{"formula": "monoclinic Ba-Pt-In compound Ba2PtIn2", "sg": "C2/m", "xc": "DFT-r2SCAN", "width of hyperbolic range [eV]": 0.00, "mean interband ε2 from 800 to 2500 nm": 26}
{"formula": "monoclinic Ta4AgSe6S2", "sg": "C2/m", "xc": "r2SCAN+rVV10", "width of hyperbolic range [eV]": 0.68, "mean interband ε2 from 800 to 2500 nm": 6.0}
{"formula": "LaMg3In4", "sg": "P4/mmm", "xc": "DFT-r2SCAN", "width of hyperbolic range [eV]": 0.00, "mean interband ε2 from 800 to 2500 nm": 69}
{"formula": "tetragonal ordered CaZn2In1.5Ga0.5", "sg": "P-4m2", "xc": "DFT-r2SCAN", "width of hyperbolic range [eV]": 0.00, "mean interband ε2 from 800 to 2500 nm": 18}
{"formula": "Sc2ZrPd5", "sg": "Pbam", "xc": "DFT-r2SCAN", "width of hyperbolic range [eV]": 0.00, "mean interband ε2 from 800 to 2500 nm": 37}
{"formula": "monoclinic Ca-Cu-In compound Ca8CuIn2", "sg": "C2/m", "xc": "DFT-r2SCAN", "width of hyperbolic range [eV]": 0.00, "mean interband ε2 from 800 to 2500 nm": 32}
{"formula": "orthorhombic Pt-Cu-Ga compound Pt2Cu3Ga8", "sg": "Cmmm", "xc": "DFT-r2SCAN", "width of hyperbolic range [eV]": 0.00, "mean interband ε2 from 800 to 2500 nm": 43}
{"formula": "orthorhombic Mg-Cu-Ga compound MgCuGa2", "sg": "Cmcm", "xc": "DFT-r2SCAN", "width of hyperbolic range [eV]": 0.00, "mean interband ε2 from 800 to 2500 nm": 38}